Formula & Case & Functional & Remark & Initial-state C 1s binding-energy shift from the perfect crystal (mean over 3 atoms 1.4 Å from the defect's centre) [eV] & Initial-state C 1s binding-energy shift from the perfect crystal (one atom 2.2 Å from the defect's centre) [eV] & Initial-state C 1s binding-energy shift from the perfect crystal (mean over 3 atoms 2.3 Å from the defect's centre) [eV] & Initial-state C 1s binding-energy shift from the perfect crystal (mean over 6 atoms 2.5 Å from the defect's centre) [eV] & Initial-state C 1s binding-energy shift from the perfect crystal (mean over 2 atoms 2.7 Å from the defect's centre) [eV] & Initial-state C 1s binding-energy shift from the perfect crystal (mean over 3 atoms 2.8 Å from the defect's centre) [eV] \\
\hline
cubic diamond (carbon) & N$_\text{C}$, charge state -1 & r2SCAN meta-GGA & such values missed their lab check & 0.02 & -4.47 & -0.74 & -0.56 & -0.56 & -1.44 \\